First-principles data

SrNiTeO6 (#149)
functional: r2SCAN+U
√⟨u²⟩ per Cartesian component for Sr at 0 K: 0.041 Å
√⟨u²⟩ per Cartesian component for Ni at 0 K: 0.034 Å
√⟨u²⟩ per Cartesian component for Te at 0 K: 0.029 Å
√⟨u²⟩ per Cartesian component for O at 0 K: 0.055 Å

KScH2As2O8 (#15)
functional: r2SCAN
√⟨u²⟩ per Cartesian component for K at 0 K: 0.070 Å
√⟨u²⟩ per Cartesian component for Sc at 0 K: 0.042 Å
√⟨u²⟩ per Cartesian component for H at 0 K: 0.134 Å
√⟨u²⟩ per Cartesian component for As at 0 K: 0.039 Å
√⟨u²⟩ per Cartesian component for O at 0 K: 0.066 Å